inverse Heusler CoFe<sub>2</sub>Ge, Pd substitutional on Co (Pd<sub>Co</sub>), 1 of 8 replaced; vdW-DF2; substitution energy 0.30 eV